Computed values

Y2PdTe (space group R3m) was studied in r²SCAN+rVV10, where its absorption of a small sphere in water (400 to 700 nm) equals 17 μm²/μm³ and its absorption of a small sphere in water (700 to 1350 nm) equals 8.0 μm²/μm³.
Within r²SCAN, Ti$_2$Au$_6$Zn (space group #12) is found to have an absorption of a small sphere in water (400 to 700 nm) of 13 μm²/μm³ and an absorption of a small sphere in water (700 to 1350 nm) of 4.6 μm²/μm³.
B2 LuIr (space group #221) was studied in r²SCAN, where its absorption of a small sphere in water (400 to 700 nm) equals 29 μm²/μm³ and its absorption of a small sphere in water (700 to 1350 nm) equals 3.7 μm²/μm³.
Within r²SCAN, ScMg4Rh5 (space group P4/mmm) is found to have an absorption of a small sphere in water (400 to 700 nm) of 25 μm²/μm³ and an absorption of a small sphere in water (700 to 1350 nm) of 6.5 μm²/μm³.
Within r²SCAN, Y$_3$RhPt$_2$InGe$_2$ (space group #38) is found to have an absorption of a small sphere in water (400 to 700 nm) of 12 μm²/μm³ and an absorption of a small sphere in water (700 to 1350 nm) of 5.6 μm²/μm³.
Ti$_6$Au$_2$ON (space group #225) was studied in r²SCAN, where its absorption of a small sphere in water (400 to 700 nm) equals 16 μm²/μm³ and its absorption of a small sphere in water (700 to 1350 nm) equals 4.7 μm²/μm³.
CaMgAgGa$_2$ (space group #119) was studied in r²SCAN, where its absorption of a small sphere in water (400 to 700 nm) equals 26 μm²/μm³ and its absorption of a small sphere in water (700 to 1350 nm) equals 6.4 μm²/μm³.
Ta2WTe6 (space group C2/m) was studied in r²SCAN+rVV10, where its absorption of a small sphere in water (400 to 700 nm) equals 9.2 μm²/μm³ and its absorption of a small sphere in water (700 to 1350 nm) equals 5.2 μm²/μm³.
Within r²SCAN, TaAuZn (space group #129) is found to have an absorption of a small sphere in water (400 to 700 nm) of 13 μm²/μm³ and an absorption of a small sphere in water (700 to 1350 nm) of 5.0 μm²/μm³.
SrAgAuGa$_2$ (space group #44) was studied in r²SCAN, where its absorption of a small sphere in water (400 to 700 nm) equals 19 μm²/μm³ and its absorption of a small sphere in water (700 to 1350 nm) equals 4.9 μm²/μm³.
Within r²SCAN, Zr$_3$Tc$_2$Al (space group #123) is found to have an absorption of a small sphere in water (400 to 700 nm) of 7.6 μm²/μm³ and an absorption of a small sphere in water (700 to 1350 nm) of 4.2 μm²/μm³.
Within r²SCAN, MgAg$_6$Au$_5$ (space group #12) is found to have an absorption of a small sphere in water (400 to 700 nm) of 39 μm²/μm³ and an absorption of a small sphere in water (700 to 1350 nm) of 1.1 μm²/μm³.
Within r²SCAN+rVV10, Y6BTe5 (space group C2/m) is found to have an absorption of a small sphere in water (400 to 700 nm) of 11 μm²/μm³ and an absorption of a small sphere in water (700 to 1350 nm) of 12 μm²/μm³.
VCr2Ir5 (space group Immm) was studied in r²SCAN, where its absorption of a small sphere in water (400 to 700 nm) equals 7.4 μm²/μm³ and its absorption of a small sphere in water (700 to 1350 nm) equals 3.0 μm²/μm³.
Within r²SCAN, Fe$_2$Ir$_3$ (space group #166) is found to have an absorption of a small sphere in water (400 to 700 nm) of 10 μm²/μm³ and an absorption of a small sphere in water (700 to 1350 nm) of 2.4 μm²/μm³.
Within r²SCAN, Ca$_3$Mg$_4$Ge$_4$ (space group #71) is found to have an absorption of a small sphere in water (400 to 700 nm) of 6.8 μm²/μm³ and an absorption of a small sphere in water (700 to 1350 nm) of 1.0 μm²/μm³.